DFT results

## amorphous 5:1:3 indium-gallium-zinc oxide, O atom (neighbours In at 2.12 Å (which has 6 O), In at 2.12 Å (4 O), In at 2.14 Å (4 O), In at 2.23 Å (6 O); 2.61 Å from the defect) at an O vacancy (charge +1; the missing O was bonded to 4 In; nearest metals In at 2.0 Å, In at 2.3 Å, In at 2.4 Å, In at 2.6 Å and In at 3.7 Å)
LAK on r2SCAN geometries results
remark: a learned potential made the glass; it may ionize in a larger cell; this form is never the stable one in HSE06
s-orbital spin population in the atom's PAW sphere: 0.008 electrons
l = 1 projected spin population in the atom's PAW augmentation sphere: 0.064 electrons